r²SCAN predicts that a (110)-oriented surface of TiHfN2 (P4/mmm) (4.3 Å thick film) has a WF of 2.65 eV.

Experimentally, Nb2O5 (phase not stated) has an electron affinity of 4.25 eV. r²SCAN predicts that a (010)-oriented surface of niobium(V) oxide (Pmmn) (19.5 Å thick film) has an E_vac − E_CBM of 4.46 eV.

PBEsol predicts that a (10-10)-oriented surface of NbZr2N3 (P-3m1) (11.1 Å thick film) has an average DOS within approximately ±0.2 eV of the Fermi level of 0.456 states/eV per atom.

MACE-MPA-0 (machine-learned potential) gives NbMnC2 (P6_3/mmc) a G_H of 114.4 GPa, a polycrystalline Young's modulus (Hill) of 304.1 GPa, a single-crystal elastic constant C11 of 422.1 GPa, a single-crystal elastic constant C12 of 210.9 GPa, a single-crystal elastic constant C13 of 209.2 GPa and a single-crystal elastic constant C33 of 590.0 GPa.

PBEsol gives NiRuSi2 (P2_1) a mean atomic volume of 11.9 Å3/atom.

LDA predicts that a (11-20)-oriented surface of Zn2SSe (R3m) (5.8 Å thick film) has an E_vac − E_CBM of 3.81 eV.

optB88-vdW predicts that a neutral As interstitial in Ta2Nb4AsP5 (Cm) (36-atom cell, from the pure elements) (remark: doubtful: it includes the strain energy of another functional's geometry) has a formation enthalpy of 5.30 eV.

PBEsol predicts that a substitutional S impurity at the N site (next to 3 Mg and 1 Sn) in magnesium tin nitride (R3m) (1 in every 14 substituted) has a unit-cell edge length a of 3.463 Å, a lattice parameter c of 16.91 Å, an average of the 4 shortest interatomic distances from the doping site of 2.420 Å and a change in average atomic volume of 4.053 %.